DFT results

With r²SCAN + spin-orbit coupling, we obtain for mobile electrons in As7 Bi1 Ga8 (F-43m) (remark: The undoped crystal's own electrons and holes change the coefficient by 10 μV/K or more up to 10¹⁸ per cm³ at 300 K, up to 10¹⁸ at 600 K and up to 10¹⁹ at 900 K, and the second set's often at heavier doping and lower temperature too. Those values hang on the gap, and on giving electrons and holes the same relaxation time. r2SCAN can close a real gap) a Seebeck coefficient S at T = 600 K and doping concentration 1e+18 cm⁻³ of -76 μV/K and a Seebeck coefficient S at T = 600 K and doping concentration 1e+19 cm⁻³ of -87 μV/K. Calculations on holes in Na3OCl (Pm-3m) with HSE06 + spin-orbit coupling (remark: The holes are so heavy that they may hop rather than move in bands, which the calculation assumes) yield a Seebeck coefficient S at T = 300 K and doping concentration 1e+18 cm⁻³ of 791 μV/K, a Seebeck coefficient S at T = 300 K and doping concentration 1e+19 cm⁻³ of 593 μV/K, a Seebeck coefficient S at T = 300 K and doping concentration 1e+20 cm⁻³ of 398 μV/K and a Seebeck coefficient S at T = 300 K and doping concentration 1e+21 cm⁻³ of 220 μV/K.